Computed values

Q: What does r2SCAN, harmonic give for SrZnPH in No. 129?
A: The average force constant of the Sr atoms from the r2SCAN meta-GGA is 84 N/m.